Computed values

With r2SCAN, we obtain for a neutral S vacancy in Ca3Y2SiS4 (C2/m) (S-rich) an energy of formation of 4.71 eV.
Calculations on the orthorhombic CaY3MgInSe8(0 1 1) surface (Pmc21) with r2SCAN+rVV10 yield an E_surf of 0.71 J m⁻².
With r2SCAN, we obtain for the orthorhombic LuZr2As3(0 0 1) surface (Fmmm) (slab: large) an OH adsorption energy using the regularized-restored SCAN (r²SCAN) functional of -1.17 eV.
With r2SCAN, we obtain for the tetragonal Ag15CuCd8Ge8Se32(2 0 1) surface (P-4) an E_surf of 0.38 J m⁻².
Calculations on tetragonal Na2Li4VSbS8 (P-4m2) with r2SCAN+rVV10 yield a net magnetic moment μ of 0.00 μB/atom.
Calculations on monoclinic AlTe (C2/m) with r2SCAN+rVV10 yield a rigidity modulus of 13 GPa and a tensile modulus of 32 GPa.
Calculations on Co2O3 (Fddd) with r2SCAN+U yield a volume per atom of 9.2 Å³ per atom.
With r2SCAN, we obtain for tetragonal CsHf10RhZn3Bi4 (P4mm) a ρ of 10.76 g/cm3, an energy above the convex hull of competing phases of 44 meV/atom, a cohesion energy of 4.70 eV atom⁻¹ and a density of states at the Fermi energy of 0.61 per eV per atom.
Calculations on monoclinic Cu12Zn6GeSi5Te12S12 (C2) with r2SCANh yield a volume per atom of 22.0 Å³ per atom.
With r2SCAN+D4, we obtain for monoclinic Al4HfS8 (P2/m) a formation energy from the elements of -1.30 eV atom⁻¹.
With PBEsol, we obtain for monoclinic Cs2RbCuWSeS4 (P21/m) a rigidity modulus of 5 GPa and a tensile modulus of 13 GPa.
Calculations on the rhombohedral Si3Te4(0001) surface (R-3m) with r2SCAN+rVV10 yield a work function of 4.59 eV.
With the study of doping limits (r2SCAN, against HSE06's band edges), we obtain for orthorhombic Cs3In2Sb3 (Cmcm) an n-type doping limit below the conduction band minimum of -0.48 eV.
Calculations on Ba2LuZrHO5 (Cm) with r2SCAN+U ΔSCF, scaled to measurement yield an estimated lowest 4f→5d absorption energy of Ce³⁺ of 2.27 eV.
Calculations on MnTiO4 (P42/m) with r2SCAN+U yield a calculated direct band gap of 2.30 eV.
With the study of adsorption in HSE06 (starting from r2SCAN+rVV10's structures), we obtain for the (010) surface of AgMg3Pd(PO4)3 (C2/c) an energy of adsorption of CO from the Heyd–Scuseria–Ernzerhof (HSE06) functional of -0.26 eV.
Calculations on HfTa2C2 (R-3m) with r2SCAN yield a calculated band gap of 0.00 eV.
With r2SCAN+rVV10, we obtain for orthorhombic Rb2GdScO4 (Pbcn) a volume per atom of 15.9 Å³ per atom.
With r2SCAN, we obtain for monoclinic Au6AlSe2 (C2) a volume per atom of 21.1 Å³ per atom.
With HSE06, we obtain for tetragonal LiBSe2 (P-4m2) a calculated band gap of 2.08 eV.
Calculations on a neutral Cu vacancy defect in monoclinic CuInGaO4 (P21/m) with r2SCAN yield a net moment change per monovacancy (ΔM_vac) of 1.71 μ_B.
With HSE06, we obtain for CaLa4Si3O13 (P-3) a calculated band gap of 6.43 eV.
With DD-RSH-CAM with spin-orbit coupling, we obtain for monoclinic MgHgSi2O6 (C2/c) a calculated DD-RSH-CAM direct–fundamental gap difference E_g,dir − E_g of 0.18 eV.
With r2SCAN, we obtain for trigonal Mg7In2 (P-31m) a formation energy from the elements of -0.05 eV atom⁻¹.